Formula	Symmetry	System	Functional	Remark	Result
triclinic Tl₂MgCaBrCl₅	P1, No. 1	at 1 GPa	DFT (r2SCAN)	doubtful	minimum optical phonon frequency ω_min at the Γ point (imaginary modes negative) 26.10 1/cm; average ε∞ 3.524; static refractive index n(0) averaged over directions 1.877
tetragonal MgSr₄O₅	I4/mmm, No. 139	-	WC	doubtful: it includes the strain energy of another functional's geometry	ΔHf -2.69 eV per atom
monoclinic ZnMg₂O₃	Cc, No. 9	+1.2% biaxial strain in the (001) plane	DFT (PBEsol)	-	strain energy per atom 2.597 meV atom⁻¹; mean biaxial stress (tension positive) 2.889 GPa
CaLaRh2	Fm-3m	-	WC	-	cell volume per atom 20.8 A^3/atom
orthorhombic V₄C₃	Cmmm, No. 65	-	DFT (PBEsol)	-	DOS near EF (about ±0.2 eV) 0.581 states/eV per atom; Hill-averaged shear modulus GH 173.8 GPa; E_Hill 426.9 GPa; Voigt-Reuss-Hill Poisson ratio ν_VRH 0.228; vL (polycrystal) 9.159 km/s; S-wave velocity of the polycrystalline material 5.438 km/s
rhombohedral AuSr	R-3m, No. 166	-	hybrid DFT (HSE06)	without LO-TO splitting	top zone-centre optical mode 124 1/cm
tetragonal PtMn₂W	P4/mmm, No. 123	-0.8% uniaxial strain along [110]	PET-OMat-S (machine-learned potential)	without LO-TO splitting	top zone-centre optical mode 245 1/cm
AuCuBr6	R-3	-	DFT (PBEsol)	-	bulk elastic modulus 21 GPa
CaNb2Pt2	I4/mmm	-	rVV10	-	DOS near EF (about ±0.2 eV) 1.140 states/eV per atom
trigonal GaIn₂N₃	P-3m1, No. 164	-1.5% uniaxial strain along [0001]	PET-OMat-S+D3(BJ) (machine-learned potential)	-	cell volume per atom 11.6 A^3/atom
orthorhombic GaIn₄N₅	Imm2, No. 44	-	optB88-vdW	doubtful: it includes the strain energy of another functional's geometry	ΔHf -0.22 eV per atom
triclinic PtPd₂TeS₄Se	P1, No. 1	-	r2SCAN+rVV10	doubtful: it includes the strain energy of another functional's geometry	ΔHf -0.36 eV per atom